tetragonal Nb₅Mn(110) surface (P4/mmm), 9.0 Å film; HISS; computed band gap 0.0 eV
hexagonal NbCu₂(101̄0) surface (P6₃/mmc), 8.4 Å film; HSE06; computed band gap 0.0 eV
Mg₂Sc₃Pd₄, slab cut parallel to the (0001) plane, about 9 Å thick (on the ordered crystal's own axes), with Hf for the outermost Sc; HSEsol; computed band gap 0.0 eV
orthorhombic NbCo(001) surface (Pnma), 10.0 Å film; PBEsol; computed band gap 0.0 eV
tetragonal V₅Sb₄ (I4/m); HSE06; computed band gap 0.0 eV
CrAlSe3 (P21/m), sheet, 2 layers; rVV10; computed band gap 0.9 eV
rhombohedral Ag₆Al(0001) surface (R3̄), 4.7 Å film; HISS; computed band gap 0.0 eV
MnFe2Ga (Fm-3m), (110) surface, 7.9 Å film; PBEsol (remark: not the ground state); computed band gap 0.0 eV
hexagonal BaCu₂Si(112̄0) surface (P6₃/mmc), 10.3 Å film; HSE06; computed band gap 0.0 eV
NiAu, slab cut parallel to the (001) plane, about 14 Å thick, with Cu for the outermost Au; r²SCAN; computed band gap 0.0 eV
ZrIn2Al (I4/mmm), (100) surface, 6.2 Å film; r²SCAN+D3(BJ); computed band gap 0.0 eV
MnCoPt2Ni2 (P2/m); HISS; computed band gap 0.0 eV